Computed values

Calculations on ScP3O9 [Cc] with r2SCAN, of the electrons alone, at long wavelengths yield a birefringence δ of 0.019 and a refractive index (RI) of 1.622.

With r2SCAN+rVV10, we obtain for AgHg2InTe4(001) [I-42m] a surface energy γ of 0.2 J/m2.

With r2SCANh, of the electrons alone, at long wavelengths, we obtain for Li7NbO6 [R3] a birefringence δ of 0.042 and a refractive index (RI) of 1.810.

Calculations on half-Heusler ErNiBi with Boltzmann equation in r2SCAN+rVV10 yield a relative coherence contribution to the lattice thermal conductivity at 300 K (BTE, r2SCAN) of 0.55 %, a ratio of κ_L in the most conductive direction to that in the least conductive at 300 K (Boltzmann transport, r²SCAN) of 1.00, a minimum principal component of κ_ph(300 K) from the BTE at the r²SCAN level of 12.91 W/m-K, a mean relative spectral width of the phonon modes at 300 K from Boltzmann transport theory at the r²SCAN level of 0.71 % and a r²SCAN+rVV10 κ_l,avg at T = 300 K of 12.91 W/m-K.

With DD-r2SCANH with spin-orbit coupling, we obtain for K2AgNbS4 [Fddd] an offset of the lowest direct gap above the band gap computed with DD-r²SCANH of 0.00 eV.

Calculations on CdAs2 [I4122] (carriers: holes) with PBEsol, with HSE06's band energies (remark: not converged) yield a hole mobility μ_h along the most favorable axis, calculated with full matrix elements of 140 cm2/V·s, an ab-plane hole mobility μ_h for tetragonal, trigonal or hexagonal symmetry of 71 cm2/V·s and a μ_p ∥ c (uniaxial crystal) of 140 cm2/V·s.

Calculations on LiZrS2 [R-3m] with G₀W₀@r2SCAN yield a hot-electron lifetime at 2 eV (G0W0) of 1.82 fs, a G0W0 electron inelastic scattering length at 2 eV of 0.9 nm and a G0W0 electron inelastic scattering length at 5 eV of 0.9 nm.

Calculations on Sr6Nb2O11 [P1] with the Bethe-Salpeter equation for an X-ray absorption spectrum (on r2SCAN's bands) (remark: at one of O's 22 sites) yield a σ_abs at the first O K-edge XAS peak (BSE) of 2.51 Mb.